Simulation summary

Crystal & Space group & Theory & E$_f$ [eV atom⁻¹] \\
\hline
La2PtNi3 & R-3m & vdW-DF-cx & -0.6 \\